Simulation summary

We ran rev-vdW-DF2 on Hf(CpH)(NH2)Cl adsorbed on Hf/N-terminated HfN(100) (remark: this method missed its lab check) and found that its formation energy referenced to solid Hf and gas-phase CH$_4$, HCl, NH$_3$ and H$_2$ is 0.38 eV.